Simulation summary

formula	space group	case	method	remark	result
MoKCs2BrF5	I4mm	ε_biax = -1.5% in the (001) plane	PBEsol	-	lowest optical phonon at the zone centre (negative if imaginary) 52.68 cm⁻¹
RuMoVTa	F-43m	-	PET-OMat-S (machine-learned potential)	-	lowest optical phonon at the zone centre (negative if imaginary) 181.4 cm⁻¹
Ga2Mg	P-62m	-	r²SCAN+SOC	-	computed band gap 0.00 eV
IrBaCsH6	F-43m	-	r2SCAN	without LO-TO splitting	top optical phonon 2005 cm⁻¹
L10 IrMn	P4/mmm	+0.75% uniaxial strain along [001]	SCAN	-	density of states within about 0.4 eV of the Fermi level 1.111 states/eV per atom; largest spin moment on one atom 3.284 μB
CaSrBa2	Pmmm	-	LDA	-	energy of formation 0.01 eV per atom
CuLaP	I41md	-	HSE12s	-	density of states within about 0.2 eV of the Fermi level 0.574 states/eV per atom
CdMg2S2Se	Cmc21	-	PET-OMat-S (machine-learned potential)	-	shear modulus (Hill average) 17.88 GPa; Young's modulus (Hill average) 48.02 GPa; Poisson's ratio (Hill average) 0.343; longitudinal speed of sound in a polycrystal 4.731 km/s; transverse speed of sound in a polycrystal 2.315 km/s; elastic Debye temperature 264.0 K
SnCdCu2S2TeSe	P1	-	HSE06	-	hole mass (harmonic mean over directions) 0.295 m_e; energy of mixing from Cu2CdSnS2Se2 and Cu2CdSnS2Te2 in the C2 structure 5.511 meV/atom
PdRu7	Im-3m	-	LAK	-	computed band gap 0.00 eV
Hg2Cd3Se2Te3	R3m	-	BEEF-vdW	-	volume 34.9 Å³ per atom
HgTl2SiSe4	I-42m	under +2.4% shear between [110] and [001]	SevenNet-0 (machine-learned potential)	-	energy relative to the unstrained cell 0.108 meV/atom; shear stress 0.054 GPa
Ti4C2GeCd	P-6m2	-	BEEF-vdW	-	volume 14.4 Å³ per atom
iodine(I) bromide	Cmcm	with the lattice vectors of ICl	r2SCAN	-	computed smallest direct gap 1.901 eV
Ni2ZrSi2	I4/mmm	+2.4% biaxial strain parallel to (001), zero out-of-plane strain	LDA	-	density of states within about 0.2 eV of the Fermi level 0.545 states/eV per atom; energy relative to the unstrained cell 18.25 meV/atom; mean in-plane stress, positive in tension 8.759 GPa
Pb2Mn2S3Te	Pm	-	PBEsol	-	net moment 0.00 μB per atom